In experiments on PbNb2O6 (phase not stated), the density is 6.6 g/cm³ (298 K). PBEsol predicts that PbNb2O6 [Pbcn] has a density of 6.69 g/cm³ and an energy above competing phases of 8 meV/atom.

r²SCAN predicts that AcPtSb [P6_3/mmc] has a density of 10.99 g/cm³, an energy above competing phases of -113 meV/atom, a cohesive energy of 5.24 eV/atom and a states at Fermi level of 0.20 per eV per atom.

r2SCAN+rVV10 gives MgBeS2 [I-42d] a density of 2.24 g/cm³, an energy above competing phases of 76 meV/atom and a cohesive energy of 4.36 eV/atom.

r2SCAN+rVV10 predicts that CdBe2Te3 [Cc] has a density of 5.50 g/cm³, an energy above competing phases of 24 meV/atom and a cohesive energy of 3.23 eV/atom.

r2SCAN+rVV10 predicts that Cs4Na2Y2(O2)F10 [Fmmm] has a density of 4.33 g/cm³, an energy above competing phases of 48 meV/atom and a cohesive energy of 4.73 eV/atom.

r2SCAN+rVV10 predicts that In3SnO6 [R3] has a density of 7.18 g/cm³, an energy above competing phases of 108 meV/atom, a cohesive energy of 4.61 eV/atom and a states at Fermi level of 0.09 per eV per atom.

r²SCAN gives CaScAsSe [R3m] a density of 4.25 g/cm³, an energy above competing phases of 108 meV/atom and a cohesive energy of 4.73 eV/atom.

In the lab, GaO(OH) (orthorhombic, Pnma) shows a density of 5.23 g/cm³ (298 K). r²SCAN predicts that GaO(OH) [Pmn2_1] has a density of 3.84 g/cm³, an energy above competing phases of 148 meV/atom and a cohesive energy of 4.26 eV/atom.